Calculated properties

* BaSrZr2O6 (Fmm2): MS2 (remark: doubtful: it includes the strain energy of another functional's geometry) energy relative to the Pmm2 ordering -11.51 meV/atom
* rutile TiO2 (P42/mnm), +0.75% biaxial strain in the (001) plane: MACE-MPA-0 (machine-learned potential) strain-induced change in total energy 1.205 meV/atom, avg. in-plane stress (+ = tension) 2.383 GPa
* rhombohedral perovskite AlLaO3, +2% biaxial strain in the (11-20) plane: PET-OMat-S (machine-learned potential) strain-induced change in total energy 9.440 meV/atom, avg. in-plane stress (+ = tension) 6.891 GPa
* GeMg2O6Zr (R3, #146): r2SCAN CBM effective mass 0.81 m₀